DFT results

- O solute at the bcc Mo Σ13 (510)[001] STGB, solute in interstitial positions, 1.32 per nm² of boundary area: LAK + Landauer transport (remark: the same calculation in r2SCAN missed its lab check on pure metals' clean boundaries; may not be converged) solute contribution to the specific grain boundary resistance 0.111 fΩ m², area-normalized resistance 0.736 fΩ m², electron reflection coefficient R (mean) 46.7 %, conductance per area from the Landauer formula 0.6348 ×10¹⁵ S/m²